## amorphous Al2O3 with 7.2 OH per nm², C atom (bonded to 3 H and B; C-B 1.62 Å; one of 2 alike) of intact adsorbed BMe3, coverage 0.90 per nm²
HSE06 ΔSCF on r2SCAN+rVV10 geometries results
remark: not checked against measurements; one small patch, and a learned potential made the glass; the surface is metastable, as it has a lower form
core-level C 1s binding-energy shift (relative to C bonded to 3 H and B in gaseous BMe3): -1.65 eV

## bare Ru(0001) slab, C atom (in CH3; bonded to 3 H, and to 3 Ru of the surface) of the adsorbed product of the step SiMe3* → SiMe2* + Me* (earlier: SiMe3(NMe2) dissociates at its bond to NMe2), at a coverage of 0.99/nm²
r2SCAN ΔSCF on r2SCAN+rVV10 geometries results
remark: not checked against measurements; the product may have lower forms
shift in carbon 1s binding energy, after adding the work function of the surface without adsorbate, from that of C bonded to 3 H and one Si in N,N-dimethyltrimethylsilylamine vapour: -0.48 eV
C 1s XPS binding energy shift due to initial-state effects, relative to C attached to 3 H and Si in N-(trimethylsilyl)dimethylamine (TMSDMA) vapor, with the surface's pre-adsorption work function added: 2.79 eV
final-state component of the C 1s CLS vs C bonded to 3 H and Si in Me3SiNMe2(g), with the adsorbate-free surface work function Φ added: -3.27 eV

## bare Co(0001), C atom (bonded to F and 2 C, and to 2 Co of the surface) of intact adsorbed hexafluorobutadiene, coverage 1.19 per nm²
PBEsol ΔSCF on r2SCAN+rVV10 geometries results
remark: not checked against measurements
core-level C 1s binding-energy shift (relative to C bonded to 2 C and F in gaseous C4F6, after adding the adsorbate-free surface's work function): -2.43 eV

## bare W(110) slab, C atom (in C8H13Pt; bonded to 3 C and Pt) of reacted Pt(MeCp)Me3 (split into C8H13Pt (on W) and CH3 (on W)), at a coverage of 0.88/nm²
PBEsol ΔSCF on r2SCAN+rVV10 geometries results
remark: not checked against measurements; other products may be lower
core-level C 1s binding-energy shift (relative to C bonded to 3 C and Pt in gaseous Pt(MeCp)Me3, after adding the adsorbate-free surface's work function): -1.08 eV

## pristine NiSi(010) in the Pnma setting with b as the smallest lattice parameter, C atom (in C5MoO5; bonded to O and Mo; one of 5 alike) of reacted Mo(CO)6 (split into C5MoO5 (on Ni and Si) and CO (on Ni)), at a coverage of 0.89/nm²
r2SCAN ΔSCF on r2SCAN+rVV10 geometries results
remark: not checked against measurements; the thin slab distorts; the surface is metastable, as it has a lower form; other products may be lower
C 1s core-level shift (work function of the adsorbate-free surface added) with respect to C bound to O and Mo in gaseous molybdenum hexacarbonyl: -2.50 eV
initial-state part of the C 1s shift (relative to C bonded to O and Mo in gaseous hexacarbonylmolybdenum, after adding the adsorbate-free surface's work function): 0.01 eV
final-state (screening) part of the C 1s shift (relative to C bonded to O and Mo in gaseous hexacarbonylmolybdenum, after adding the adsorbate-free surface's work function): -2.51 eV

## hydroxylated α-cristobalite SiO$_2$(101) (single silanols, 4.9 OH/nm²), C atom (in C2H7NSi; bonded to 3 H and N; one of 2 alike) of the adsorbed product of the step O-SiH(NMe2)2* + H → O-SiH(NMe2)* + HNMe2 (earlier: SiH(NMe2)3 binds at O-H and loses NMe2 as HNMe2), at a coverage of 0.61/nm²
r2SCAN ΔSCF on r2SCAN+rVV10 geometries results
remark: not checked against measurements; the product may have lower forms
C 1s core-level shift relative to C bonded to 3 H and N in gas-phase SiH(NMe2)3: 0.24 eV
initial-state contribution to the C 1s core-level shift relative to C bonded to 3 H and N in gas-phase SiH(NMe2)3: 0.89 eV
final-state (screening) part of the C 1s shift (relative to C bonded to 3 H and N in gaseous SiH(NMe2)3): -0.65 eV

## Si(100)-(2×1), with one OH and one H on each dimer, and every OH on the same side of the row, C atom (bonded to 3 H and Al; one of 3 alike) of intact adsorbed AlMe3, coverage 0.85 per nm²
r2SCAN ΔSCF on r2SCAN+rVV10 geometries results
remark: not checked against measurements; at best metastable, as a reacted form is lower
C 1s core-level shift (CLS) referenced to C coordinated by 3 H and Al in the free AlMe3 molecule: -2.28 eV
initial-state component of the C 1s chemical shift with respect to C with one Al and 3 H neighbours in trimethylaluminium vapour: -0.72 eV
final-state (screening) part of the C 1s shift (relative to C bonded to 3 H and Al in gaseous AlMe3): -1.56 eV

## bare Mo(110) slab, C atom (in CH3; bonded to 3 H, and to 3 Mo of the surface) of the adsorbed product of the step InMe3 → InMe2* + Me*, at a coverage of 0.89/nm²
r2SCAN ΔSCF on r2SCAN+rVV10 geometries results
remark: not checked against measurements; the product may have lower forms
C 1s XPS chemical shift vs. gas-phase In(CH3)3 (C bonded to 3 H and In) after adding the surface's pre-adsorption work function: -0.52 eV
initial-state part of the C 1s shift (relative to C bonded to 3 H and In in gaseous InMe3, after adding the adsorbate-free surface's work function): 2.24 eV
final-state (screening) part of the C 1s shift (relative to C bonded to 3 H and In in gaseous InMe3, after adding the adsorbate-free surface's work function): -2.76 eV

## hydroxylated monoclinic HfO2(001), with 7.6 bridging OH per nm², C atom (in C6H17HfN2O; bonded to 2 H, N and C; one of 2 alike) of the adsorbed product of the step O-Hf(NEtMe)3* + H2O → O-Hf(NEtMe)2(OH)* + HNEtMe (earlier: Hf(NEtMe)4 binds at O-H and loses NEtMe as HNEtMe), coverage 0.95 per nm²
HSE06 ΔSCF on r2SCAN+rVV10 geometries results
remark: not checked against measurements; the product may have lower forms
C 1s CLS relative to C bonded to 2 H, one N and one C in an isolated Hf(NEtMe)4 molecule: -0.49 eV

## pristine am-InGaZnO$_4$ surface, C atom (bonded to 2 H, C and Al, and to Zn of the surface) of intact adsorbed AlEt3, at a coverage of 0.86/nm²
PBEsol ΔSCF on r2SCAN+rVV10 geometries results
remark: not checked against measurements; one small patch, and a learned potential made the glass; at best metastable, as a reacted form is lower
ΔBE(C 1s) vs. C bonded to 2 H, C and Al in AlEt3(g): 0.73 eV

## clean (110)-oriented RuAl surface, C atom (in C6H18N3Sn; bonded to 3 H and N; C-N 1.47 Å) of reacted Sn(NMe2)4 (split into C6H18N3Sn (on Al and Ru) and C2H6N (on Al and Ru)), at a coverage of 1.00/nm²
PBEsol ΔSCF on r2SCAN+rVV10 geometries results
remark: not checked against measurements; other products may be lower
vacuum-referenced C 1s binding-energy shift (using the adsorbate-free surface work function) relative to C bonded to 3 H and N in gaseous Sn(NMe2)4: -1.01 eV

## 4H-silicon carbide, C$_\text{Si}$-N$_\text{C}$ complex, 4H polytype, charge +1, on the Si site with 4 C at 1.88 to 1.89 Å and the C site with 4 Si at 1.88 to 1.90 Å, atom: C with 3 C at 1.53 Å, part of the defect
HSE06 ΔSCF on r2SCAN geometries results
remark: such values missed their lab check
C 1s core-level shift with respect to the site-averaged pristine bulk value: 4.13 eV

## 0.25 ML O(fcc)/Ir(111)-(2×2), C atom (bonded to 3 H and N; C-N 1.46 Å; one of 2 alike) of intact adsorbed SiMe2(NMe2)2, at a coverage of 0.98/nm²
PBEsol ΔSCF on r2SCAN+rVV10 geometries results
remark: not checked against measurements
C 1s core-level shift relative to C bonded to 3 H and N in gas-phase SiMe2(NMe2)2 after adding the work function of the adsorbate-free surface: 0.10 eV

## bare TiN(100), C atom (bonded to H, O and C, and to Ti of the surface) of intact adsorbed MeCHO, coverage 0.86 per nm²
r2SCAN ΔSCF on r2SCAN+rVV10 geometries results
remark: not checked against measurements
core-level C 1s binding-energy shift (relative to C bonded to H, O and C in gaseous MeCHO, after adding the adsorbate-free surface's work function): -6.81 eV
initial-state part of the C 1s shift (relative to C bonded to H, O and C in gaseous MeCHO, after adding the adsorbate-free surface's work function): -2.96 eV
final-state (screening) part of the C 1s shift (relative to C bonded to H, O and C in gaseous MeCHO, after adding the adsorbate-free surface's work function): -3.85 eV

## bare Cu(111), C atom (in C2H6N; bonded to 3 H and N; one of 2 alike) of the adsorbed product of the step SiMe3* → SiMe2* + Me* (earlier: SiMe3(NMe2) dissociates at its bond to NMe2), coverage 1.14 per nm²
RPBE ΔSCF on r2SCAN+rVV10 geometries results
remark: not checked against measurements; the product may have lower forms
shift in carbon 1s binding energy, after adding the work function of the surface without adsorbate, from that of C bonded to 3 H and one N in N,N-dimethyltrimethylsilylamine vapour: -1.41 eV

## SiO$_2$ on the (0001) and (000-1) surfaces of 4H-SiC, C atom (bonded to 4 Si at 1.85 to 1.90 Å; 3.2 Å from the defect's centre; 1.4 Å into the 4H-SiC from the interface at the Si face (0001) of 4H-SiC) at Si on C's site (charge 0; 1.1 Å into the 4H-SiC from the interface at the Si face (0001) of 4H-SiC) in a stack
PBEsol ΔSCF on HSE06 geometries results
remark: atoms' shifts narrowly missed their lab check; one small model of the interface
defect-induced shift in the C 1s binding energy of the same atom: -0.08 eV
initial-state C 1s binding energy shift relative to the same atom in the defect-free structure: -0.05 eV
C 1s chemical shift due to final-state effects, relative to the same atom in the defect-free system: -0.03 eV

## NH$_2$/NH-terminated β-Si$_3$N$_4$(0001) with 6.0 NH$_2$ nm⁻² and 6.0 NH nm⁻², C atom (in C3H9Si; bonded to 3 H and Si; one of 3 alike) of the adsorbed product of the step N-H* + SiMe3Cl → N-SiMe3* + HCl, at a coverage of 0.67/nm²
HSE06 ΔSCF on r2SCAN+rVV10 geometries results
remark: not checked against measurements; the product may have lower forms
C 1s core-level shift with respect to C bound to 3 H and Si in gaseous trimethylchlorosilane: -1.71 eV

## C (carbon) (space group Fd$\bar{3}$m, No. 227), O$_\text{i}$ defect, charge 0, atom: C with 1 O at 1.27 Å and 3 C at 1.48 to 1.54 Å, 1.3 Å from the defect
HSE06 ΔSCF on r2SCAN geometries results
remark: such values missed their lab check
E$_B$(C 1s) − E$_B$(C 1s, perfect crystal): 0.68 eV

## hydroxylated hexagonal La$_2$O$_3$(0001) (10.0 OH/nm²), C atom (in C6H16HfN2; bonded to 3 H and N; one of 2 alike) of the adsorbed product of the step O-H* + O-Hf(NEtMe)3* → (O)2Hf(NEtMe)2* + HNEtMe (earlier: Hf(NEtMe)4 binds at O-H and loses NEtMe as HNEtMe), at a coverage of 0.83/nm²
PBEsol ΔSCF on r2SCAN+rVV10 geometries results
remark: not checked against measurements; one of several forms of this termination; the surface is metastable, as it has a lower form; the product may have lower forms; a little less sure, as it converged slowly
ΔBE(C 1s) relative to C bonded to 3 H and 1 N in Hf(NEtMe)4(g): -1.74 eV